First-principles data

Ti2CoH6 (Fm-3m, No. 225); r2SCAN; site magnetic moment (max.) 0.41 Bohr magnetons; J_s 0.00 T; abs((N_↑ − N_↓)/(N_↑ + N_↓)) at E_F 0.0 %; energetic preference for ferromagnetism over the lowest-lying alternative ordering -4.6 meV per magnetic atom
Sr6Mn5Re6O32 (R-3, No. 148); r2SCAN (remark: the magnetic order is undecided); site magnetic moment (max.) 4.05 Bohr magnetons; J_s 0.09 T; abs((N_↑ − N_↓)/(N_↑ + N_↓)) at E_F 100 %; energetic preference for ferromagnetism over the lowest-lying alternative ordering -19 meV per magnetic atom
TiFeRu4Sn2 (I41/amd, No. 141); r2SCAN+rVV10; site magnetic moment (max.) 3.37 Bohr magnetons; J_s 0.41 T; abs((N_↑ − N_↓)/(N_↑ + N_↓)) at E_F 63 %; energetic preference for ferromagnetism over the lowest-lying alternative ordering 76 meV per magnetic atom
NiFeCl4 (Imma); PBE; site magnetic moment (max.) 3.53 Bohr magnetons; J_s 0.54 T; abs((N_↑ − N_↓)/(N_↑ + N_↓)) at E_F 100 %; energetic preference for ferromagnetism over the lowest-lying alternative ordering 6 meV per magnetic atom
RbNiBr3 (P63/mmc, No. 194); r2SCAN; site magnetic moment (max.) 1.54 Bohr magnetons; J_s 0.00 T; energetic preference for ferromagnetism over the lowest-lying alternative ordering -10 meV per magnetic atom
MnPtRh2Se6 (R-3, No. 148); r2SCAN+rVV10; site magnetic moment (max.) 4.14 Bohr magnetons; J_s 0.00 T; energetic preference for ferromagnetism over the lowest-lying alternative ordering -38 meV per magnetic atom
Cr2Ni3Ga2B2 (Cmmm, No. 65); PBE; site magnetic moment (max.) 0.60 Bohr magnetons; J_s 0.00 T; abs((N_↑ − N_↓)/(N_↑ + N_↓)) at E_F 0.0 %; energetic preference for ferromagnetism over the lowest-lying alternative ordering -6 meV per magnetic atom
ScWO4 (Pnc2, No. 30); r2SCAN+U; site magnetic moment (max.) 0.39 Bohr magnetons; J_s 0.00 T; energetic preference for ferromagnetism over the lowest-lying alternative ordering -5 meV per magnetic atom